Calculations on Ba_Pt in BaSm2PtO5 (P4/mbm, #127) (in the growth that favours it most) with r²SCAN with HSE06 band edges yield a formation energy for EF in the middle of the band gap of 3.12 eV. With r²SCAN with HSE06 band edges, we obtain for Li_Mg in MgAu2F8 (P2_1/c, #14) (in the growth that favours it most) (remark: further charges may be stable) a formation energy for EF in the middle of the band gap of 0.44 eV. With r²SCAN with HSE06 band edges, we obtain for Nb_W in ScWN3 (P2_1/m, #11) (in equilibrium with the phases into which the crystal would decompose) a formation energy for EF in the middle of the band gap of 1.31 eV. With r²SCAN with HSE06 band edges, we obtain for K_Ba in Ba2SrO3 (Immm, #71) (in the growth that favours it most) a formation energy for EF in the middle of the band gap of -0.65 eV. Calculations on Nb_i in Ba2Nb2O7 (Cmc2_1, #36) (in the growth that favours it most) with r²SCAN with HSE06 band edges (remark: further charges may be stable) yield a formation energy for EF in the middle of the band gap of -5.22 eV. With r²SCAN with HSE06 band edges, we obtain for Mn_Zn in Zn4P6N12S (I-43m, #217) (in equilibrium with the phases into which the crystal would decompose) a formation energy for EF in the middle of the band gap of 0.01 eV. Calculations on Al_Ti in Ti3O3N2 (Cm, #8) (site 2a at 0 0 0, in equilibrium with the phases into which the crystal would decompose) with r²SCAN with HSE06 band edges (remark: further charges may be stable) yield a formation energy for EF in the middle of the band gap of 1.48 eV. With r²SCAN+rVV10 with HSE06 band edges, we obtain for Co_Pb in rock-salt lead telluride (Fm-3m, #225) (in the growth that favours it most) (remark: further charges may be stable) a formation energy for EF in the middle of the band gap of 1.30 eV. With r²SCAN with HSE06 band edges, we obtain for Ba_i in barium metatantalate (P-31m, #162) (in the growth that favours it most) (remark: further charges may be stable) a formation energy for EF in the middle of the band gap of 0.74 eV. With r²SCAN with HSE06 band edges, we obtain for Ni_W in WMoO6 (Amm2, #38) (in the growth that favours it most) a formation energy for EF in the middle of the band gap of 4.50 eV. Calculations on Mn_Nd in NdBi2O4Br (P4/mmm, #123) (in the growth that favours it most) with r²SCAN with HSE06 band edges (remark: further charges may be stable) yield a formation energy for EF in the middle of the band gap of 1.23 eV. Calculations on W_Ta in Li5TaO5 (C2/m, #12) (in the growth that favours it most) with r²SCAN with HSE06 band edges yield a formation energy for EF in the middle of the band gap of -0.42 eV.